crystal  symmetry  system  functional  remark  result
rhombohedral ordered In₀.₅Ga₀.₅N  R3m  -1% biaxial strain in the (0001) plane  PET-OMAD-S (machine-learned potential)  -  mean atomic volume 13.2 Å3/atom
tetragonal Br₅ClCs₂Li₄  I-42m  at 0.5 GPa  DFT (r2SCAN)  -  theoretical E_gap 5.47 eV
rhombohedral Hg₃Mg₂STe₄  R3m  -  r2SCANh  -  theoretical E_gap 0.39 eV
Ba2TiPdO6  Fm-3m  -  TPSSh  -  theoretical minimum direct band gap 1.557 eV
tetragonal BCu₂GaSe₄  I-4  -  LAK  doubtful: it includes the strain energy of another functional's geometry  mixing enthalpy with respect to I-42d CuGaSe₂ and I-42d CuBSe₂ 8.365 meV/atom
tetragonal Co₂Sn₂Sr  I4/mmm  -  hybrid DFT (HSE06)  -  D(E) averaged from about 0.2 eV below to about 0.2 eV above E_F 0.256 states/eV per atom
Li3NbTe4  P-43m  -  DFT (r2SCAN)  -  density 3.546 g/cm^3; ⟨d_NN⟩ 2.692 Å; a-axis length 6.636 Å; average nearest-neighbor distance at the 4-coordinate Li site 2.801 Å
monoclinic Al₃CdInO₈Zn  Cm  -  r2SCAN+rVV10  -  mixing enthalpy with respect to R3m CdZnIn₄O₈ and R3m CdZnAl₄O₈ 53.69 meV/atom
rhombohedral AsGa₅P₂Sb₂  R3m  -  MACE-MPA-0 (machine-learned potential)  -  bulk elastic modulus 60 GPa
orthorhombic B₃GaP₂Sb₂  Cmm2  -  DFT (r2SCAN)  -  ΔH_f 0.14 eV per atom
In4SbAs3  Pm-3m  -  DFT-PBEsol  -  bulk elastic modulus 67 GPa
Ba3Y  Cmmm  -  MS1  -  mean atomic volume 53.2 Å3/atom
tetragonal Cd₂HgSe₄Zn  I-4  -  hybrid DFT (HSE06)  -  theoretical E_gap 1.20 eV
Y3PtAg2  P4/mmm  -  DFT-PBEsol  -  D(E) averaged from about 0.4 eV below to about 0.4 eV above E_F 0.727 states/eV per atom; largest normal-mode wavenumber at the simulation cell's Brillouin-zone center 176.7 cm⁻¹
cubic Pt₇Zr  Fm-3m  -  hybrid DFT (HSE06)  -  D(E) averaged from about 0.2 eV below to about 0.2 eV above E_F 0.792 states/eV per atom
rhombohedral Al₂BaBi₂O₇  R32  -0.75% biaxial strain in the (0001) plane  hybrid DFT (HSE06)  -  (0001) out-of-plane strain 0.479 %